DFT results

1. amorphous InGaZnO4, O atom (neighbours Ga at 1.81 Å (which has 4 O), Zn at 1.97 Å (5 O), In at 2.10 Å (5 O); 3.6 Å from the defect) at interstitial H (charge -1; as H on metal; nearest metals Ga at 1.6 Å, Zn at 1.7 Å, In at 2.9 Å, Zn at 3.0 Å and Zn at 3.5 Å): r2SCAN (remark: not checked against measurements; a learned potential made the glass; usually not the lowest form at this charge; includes a lasting rearrangement of the glass; without the cell's charged background, about 0.2 eV higher per unit of positive charge; with the core hole its sign may differ) initial-state O 1s binding-energy shift (relative to its element's mean in the defect-free film) -0.25 eV, initial-state O 1s binding-energy shift (relative to the same atom without the defect) -0.41 eV